DFT results

## orthorhombic Fe-Ni-Al compound FeNiAl5 (Cmcm, No. 63), (110) surface, spin-unpolarized
DFT (r2SCAN) results
surface energy: 1.71 J/m²

## orthorhombic hafnium rhodium silicide (HfRhSi) (Pnma, No. 62), (013) surface
DFT (r2SCAN) results
surface energy: 2.24 J/m²

## orthorhombic hafnium oxide (Hf4O) (Cmce, No. 64), (010) surface
DFT (r2SCAN) results
surface energy: 1.94 J/m²

## Th7Te12 (P-6), (12-30) surface
r2SCAN+rVV10 results
surface energy: 0.77 J/m²

## tetragonal lithium strontium nitride (LiSrN) (P4_2/mmc, No. 131), (100) surface
r2SCAN+rVV10 results
surface energy: 0.95 J/m²

## orthorhombic barium strontium zinc phosphide (BaSrZnP2) (Cmc2_1, No. 36), (010) surface
r2SCAN+rVV10 results
surface energy: 0.87 J/m²

## rhombohedral calcium aluminum oxide (Ca3Al2O6) (R-3, No. 148), (11-20) surface
DFT (r2SCAN) results
surface energy: 1.31 J/m²

## orthorhombic MnTeO3 (Pnma, No. 62), (110) surface
r2SCAN+U results
surface energy: 0.47 J/m²

## orthorhombic Ta-Nb-Al compound TaNb12Al3 (Pmmm, No. 47), (013) surface
DFT (r2SCAN) results
surface energy: 2.47 J/m²

## orthorhombic calcium gallium arsenide (Ca5Ga2As6) (Pbam, No. 55), (041) surface
r2SCAN+rVV10 results
surface energy: 0.87 J/m²

## hexagonal Sr-Ag-Cd compound SrAg4Cd (P-6m2, No. 187), (11-21) surface
DFT (r2SCAN) results
surface energy: 0.77 J/m²

## trigonal Pb3SiO8 (P3_221, No. 154), (02-21) surface
DFT (r2SCAN) results
remark: perhaps lowered by a distortion
surface energy: 0.39 J/m²